crystal	space group	theory	volume [A^3/atom]
Rh-Al compound Rh3Al5	#187	GGA-PBEsol	14.5